{"compound": "near-interface O_i at the GaN(0001)/Al2SiO5 interface", "system": "1.3 Å into the GaN from interface 2, the N face, (000-1), of GaN against Al2SiO5, bonded to 4 Ga at charge +2, bonded to 3 Ga at charge -2, Fermi level at the VBM of GaN, against O2 molecules", "method": "HISS", "remark": "one site in one model; includes a wider rearrangement of the stack; not checked against measurements", "formation energy (charge -1) [eV]": 3.55, "formation energy (charge -2) [eV]": 6.43}
{"compound": "HF* decomposition into F* and H* on the Si-terminated (111) surface of C54-structured TiSi2 precovered with 15.4 F atoms per nm²", "system": "cell cross-section 1.36 nm^2", "method": "r2SCAN+rVV10//rev-vdW-DF2", "remark": "the same calculation in rev-vdW-DF2 missed its lab check on clean surfaces' barriers; the layer has a lower arrangement that the search missed; the surface itself rearranges; counts from the reactant's rearranged layer; may include a further rebuilding of the surface", "energy of the transition state relative to the gas-phase reactant [eV]": 0.12, "energy of the transition state less that on the clean surface, both relative to the gas [eV]": 0.07}
{"compound": "tetragonal perovskite PbTiO3", "system": "substitutional Pt impurity at the Pb site", "method": "DD-RSH-CAM", "emission width at 300 K (electron capture at charge +1) [eV]": 0.69}
{"compound": "Ga2O3 in the amorphous state", "system": "O atom (bonded to 3 Ga; 3.33 Å from the defect) at an O vacancy (charge +2; the missing O was bonded to 3 Ga; nearest metals Ga at 1.9 Å, Ga at 2.1 Å, Ga at 2.4 Å, Ga at 3.5 Å and Ga at 3.5 Å)", "method": "LAK on r2SCAN geometries", "remark": "such values missed their lab check; a learned potential made the glass", "quadrupole coupling C_Q of ¹⁷O [MHz]": 5.21}
{"compound": "the reaction Ru(EtCp)2* → Ru(cyclo[C(CH2CH3)CCHCHCH])(EtCp)* + H* on Ru(10-15) precovered with 5.9 O per nm²", "system": "1.69 nm² cell", "method": "harmonic transition-state theory on r2SCAN+rVV10//rev-vdW-DF2", "remark": "the same calculation in rev-vdW-DF2 missed its lab check on clean surfaces' barriers; the layer rearranges into a higher form than its reference, and a lower one may exist; the search may have missed a lower arrangement of the layer; may be too fast, as any rise to the separated fragments isn't counted", "log10 of the reaction probability per collision from the gas (300 °C, if the layer doesn't block it)": 0.0}
{"compound": "baddeleyite (ZrO2)", "system": "substitutional In impurity at the Zr site, spin-1 center in the +1 charge state, symmetry close to C1", "method": "PBEsol on HSE06 geometries", "remark": "a lower, rearranged state exists", "net spin on all the In atoms [electrons]": 0.00, "net spin on all the O atoms [electrons]": 2.07, "net spin on all the Zr atoms [electrons]": -0.07}
{"compound": "the gas-phase reaction Hf(iPr)(OMe)3 → Hf(OMe)3 + iPr", "method": "a collision-limit estimate on ωB97M-V//PBE0-D3(BJ)", "remark": "not checked against measurements", "log10 of an upper bound on the high-pressure rate constant in s⁻¹ (200 °C)": -11.1, "log10 of an upper bound on the high-pressure rate constant in s⁻¹ (300 °C)": -5.6, "log10 of an upper bound on the high-pressure rate constant in s⁻¹ (400 °C)": -1.8}
{"compound": "amorphous 10:1:1 indium-gallium-zinc oxide", "system": "H atom (neighbours In at 1.84 Å (which has 4 O), In at 2.31 Å (5 O); nearest O at 2.52 and 2.80 Å) at an O vacancy holding two H (charge 0; as two H on metals; the missing O was bonded to 2 In and 1 Ga; nearest metals In at 1.8 Å, In at 2.1 Å, Ga at 2.9 Å, In at 3.2 Å and In at 3.5 Å)", "method": "LAK on r2SCAN geometries", "remark": "such values missed their lab check, which had only other elements; a learned potential made the glass", "quadrupole coupling C_Q of ²H [MHz]": 0.039, "field-gradient asymmetry η": 0.42}
{"compound": "an extra Rh atom in borophosphosilicate glass with three B and two P to 14 Si", "system": "mean over cells' lowest sites", "method": "HSE06 on r2SCAN geometries", "remark": "not checked against measurements; the glass is a bond-switching model", "transition level above valence band (+2/+1) [eV]": 1.37, "transition level above valence band (+1/0) [eV]": 4.36, "transition level above valence band (0/-1) [eV]": 4.65}
{"compound": "a shorted capacitor of tetragonal (P4mm) PbZr0.5Ti0.5O3 (001) between Ir-ended IrAl(001) electrodes", "system": "17 cation planes thick, ending in PbO, ordered alloy, CsCl-type IrAl strained to fit the film, abrupt single-domain model", "method": "r2SCAN+rVV10", "remark": "this method missed its lab check; the electrode is strained by up to 5.7%; includes any change in the interface's bonding", "change in the electron barrier on polarization switching (pointing away from the electrode minus toward it) [eV]": -0.18, "effective screening length [Å]": -0.009}
{"compound": "product complex formed when IrCl(CO)3 exchanges ligands with Al(N(CH3)2)3 in the gas phase, giving Ir(N(CH3)2)(CO)3 and Al(N(CH3)2)2Cl", "system": "S = 0", "method": "ωB97X-D3(BJ)", "Ir-Cl distance (bond that the reaction breaks) [Å]": 4.67, "Ir-Cl Mayer bond order (bond that the reaction breaks)": 0.00, "Al-N distance (bond that the reaction breaks) [Å]": 1.92, "Al-N Mayer bond order (bond that the reaction breaks)": 0.73, "Ir-N distance (bond that the reaction forms) [Å]": 2.16, "Ir-N Mayer bond order (bond that the reaction forms)": 0.40}
{"compound": "ZnInGaO4", "space_group": "R3m", "system": "Ce on In's site, ordered model, charge +1, no free-carrier scattering, 1e20 defects/cm³", "method": "r2SCAN + T-matrix and Boltzmann transport", "remark": "this method missed its lab check on dopants that give free carriers; the defect's scattering is probably a little low; the real, disordered material conducts heat much less well", "mean phonon-defect scattering rate from the force-constant change alone (0.5 THz) [ns⁻¹]": 0.0095, "mean phonon-defect scattering rate from the force-constant change alone (1 THz) [ns⁻¹]": 0.13, "mean phonon-defect scattering rate from the force-constant change alone (1.5 THz) [ns⁻¹]": 0.67, "mean phonon-defect scattering rate from the force-constant change alone (2 THz) [ns⁻¹]": 2.5, "mean phonon-defect scattering rate from the force-constant change alone (3 THz) [ns⁻¹]": 33, "mean phonon-defect scattering rate from the force-constant change alone (4 THz) [ns⁻¹]": 36}